Calculated properties

- O vacancy with added NH near the a-HfO2/a-In2O3 interface, 0.6 Å deep in a-In2O3, measured from interface 1: r2SCAN (remark: one site in one model; a metastable level in HSE06; the glass itself may hold the carrier; the passivant doesn't stay bonded at the defect; the defect moves or rebonds away from this site; includes a wider rearrangement of the stack; the same calculation in HSE06 missed its lab check) Fermi level above the amorphous In2O3 VBM at which charge states +5 and +4 have equal formation energy 0.87 eV, Fermi level above the amorphous In2O3 VBM at which charge states +4 and +3 have equal formation energy 0.88 eV